DFT results

Compound & Space group & System & Functional & Remark & Result \\
\hline
alpha-quartz SiO₂ & - & pair made of a N-for-O substitution and a P-for-Si substitution (N_O–P_Si), charge 0, C1 symmetry, local vibrational mode: the 2nd highest of 3, mostly of atoms other than the defect's N and P, in a phonon gap & HSE06 at r²SCAN's lattice & its lab check passed, but had no case like this & harmonic wavenumber 1038 cm-1 \\
MgO (magnesium oxide) & Fm-3m, No. 225 & C-for-O substitution (C_O), charge +3, spin 1/2, about Cs symmetry, nucleus: Mg with 6 O at 1.99 to 2.15 Å and 1 C at 2.40 Å, 2.4 Å from the atom with the most spin & PBEsol on HSE06 geometries & this charge is never the stable one & ²⁵Mg NQCC 1.79 MHz; spin density integrated over the atom's Voronoi cell 0.004 electrons \\
a-InGaZnO (In:Ga:Zn = 3:1:2) & - & O atom (bonded to 2 In and 1 Zn; 3.94 Å from the defect) at an O vacancy (charge 0; the missing O was bonded to 1 In, 2 Ga and 1 Zn; nearest metals In at 1.7 Å, Ga at 2.0 Å, Zn at 2.1 Å, Ga at 2.2 Å and In at 3.7 Å) & HSE06 on r²SCAN geometries & such values missed their lab check; a learned potential made the glass; it may ionize in a larger cell & NQCC C_Q for ¹⁷O 4.53 MHz \\
a bilayer of α-In2Se3-type Ga2S3 (fourfold side down) on α-In2Se3-type Ga2S3 (fourfold side up) in AcBbA BcCaB stacking & - & sites lettered from the bottom, anions in capitals & optB86b-vdW & not checked against measurements & electrostatic potential difference (vacuum above minus vacuum below) -11.5 mV; in-plane rigid-layer mode frequency 15.7 cm-1; interlayer breathing frequency ωLB in the rigid-layer model 29.1 cm-1; ⟨φ⟩_top − ⟨φ⟩_bottom (layer averages of the electrostatic potential at the atoms) -12.2 mV \\
CF₂ICF₂⁺ formation from gas-phase CF₂ICF₂I (e⁻ + CF₂ICF₂I → CF₂ICF₂⁺ + I + 2e⁻) & - & parent molecule: tetrafluoro-1,2-diiodoethane & PBE0-D3(BJ)//ωB97X-D3(BJ) & - & thermodynamic energy threshold E_thr at 0 K 10.52 eV \\
VSi₂ (vanadium silicide) & P6₂22, No. 180 & - & r2SCAN & - & bulk DOS at the Fermi level 0.635 states/(eV atom) \\
outward diffusion of F at the Al-terminated γ-TiAl(110) surface & - & indices of the four-atom cell, 1.5 F atoms/nm², from its most stable site 2.15 to 5 Å deep to that up to 2.15 Å deep & RPBE on rescaled rev-vdW-DF2 geometries & not checked against measurements & effective barrier for the overall process, ZPE not included 0.30 eV \\
Mo(NH2)Cl4 adsorbed on Mo/N-terminated β-Mo2N(001) & - & - & rev-vdW-DF2 & - & d_min(Mo_ads-Mo_surf) 2.91 Å; shortest interfacial Cl–Mo bond, adsorbate Cl to surface Mo 2.42 Å; shortest interfacial N–Mo bond, adsorbate N to surface Mo 2.12 Å; largest Mo-Cl bond length inside the adsorbate 2.48 Å; r(Mo–N) within the adsorbate 2.10 Å; r(N–H) within the adsorbate 1.03 Å \\
amorphous In-Ga-Zn oxide (In:Ga:Zn = 1:2:1) & - & In atom (neighbours O at 2.09, 2.13, 2.14, 2.16, 2.20 and 2.24 Å; nearest metal In at 3.09 Å), defect-free, quenched sample 1 & r²SCAN ΔSCF & not checked against measurements; a learned potential made the glass & In 3d binding energy relative to the average for indium in the defect-free film -0.56 eV \\
wurtzite-type ZnO with calcium substituted on 4.17% of the cation sites & - & relaxed lattice parameters and positions (zero stress), one Zn₄₆Ca₂O₄₈ SQS, no configurational averaging & r2SCAN & not checked against measurements & cell length a 3.257 Å; c lattice parameter 5.224 Å \\
Ti at the Σ11 STGB (boundary plane (113), tilt axis [1-10]) in fcc Al & - & solute in place of Al, solute density per area 2.52 nm⁻² & PBEsol + Landauer transport & the same calculation in r2SCAN missed its lab check on pure metals' clean boundaries; may not be converged & impurity-induced excess boundary resistance (resistance × area) 0.258 fΩ m²; resistance–area product (RA) 0.548 fΩ m²; average reflection probability R 45.4 %; conductance per area from the Landauer formula 0.8276 ×10¹⁵ S/m² \\
wurtzite-type AlN with scandium substituted on 41.7% of the cation sites & - & film orientation (0001), 0% biaxial strain, Al₂₈Sc₂₀N₄₈ simulation cell, one quasi-random structure & r²SCAN+rVV10 & this method missed its lab check & ε∞,⊥ 5.14; electronic dielectric constant along [0001] 5.41 \\
the gas-phase dissociative electron attachment e⁻ + GeMe2(CF3) → GeMe(CF3)⁻ + CH3 & - & - & ωB97M-V//ωB97X-D3(BJ) & not checked against measurements & thermodynamic energy threshold E_thr at 0 K 0.66 eV \\
Pt(111) surface, no adsorbates or surface termination groups & - & reaction RuCp2 → C10H9Ru* + H* (dissociative adsorption), 1.07 nm² surface cell & rev-vdW-DF2//r²SCAN+rVV10 & not checked against measurements; its electronic state is in doubt & energy of adsorption before reaction, with negative values for bound states -0.79 eV; E_rxn (product vs. separated reactants) -1.05 eV; reaction energy ΔE, separated reactants → product, at the most favorable site found -1.30 eV \\
gaseous NtBu & - & name: tert-butylnitrene & binary-encounter-Bethe (BEB) theory on Hartree-Fock orbitals with an ωB97M-V threshold & not checked against measurements & electron-impact total ionization cross section (TICS) at 12 eV 0.214 Å²; electron-impact total ionization cross section (TICS) at 15 eV 0.903 Å²; electron-impact total ionization cross section (TICS) at 20 eV 3.38 Å²; electron-impact total ionization cross section (TICS) at 30 eV 7.38 Å²; electron-impact total ionization cross section (TICS) at 50 eV 11.0 Å²; electron-impact total ionization cross section (TICS) at 70 eV 11.8 Å² \\
amorphous Al₂O₃ with 7.2 OH per 100 Å² of surface & - & reaction [C2H3O2]* + MoCp2H2 → H* + [C2H3O2]MoH(C5H5)2* (MoCp2H2 = bis(cyclopentadienyl)dihydridomolybdenum) at a full inhibitor layer of acetic acid (bound by AcOH + OH* → C2H3O2* + H2O; 5.4 per nm²), surface cell area 1.11 nm², p = 10 Pa & transition-state theory on ωB97M-V//r²SCAN+rVV10 & not checked against measurements; a higher saddle may lie on the way; an unconfirmed saddle; one patch of a glass that a learned potential made; other bonds change too; the reference layer relaxed to a lower form; the slab has a lower form; with estimated vibrations & Arrhenius activation energy for reaction from the adsorbed state (250 °C) 3.26 eV; log10 k_fwd (k_fwd in s⁻¹, adsorbed reactant) at 250 °C -19.2; base-10 logarithm of the reverse rate coefficient in s⁻¹ at 250 °C -1.2; log10 of the forward turnover frequency in s⁻¹ at 250 °C, neglecting the reverse reaction -26.0 \\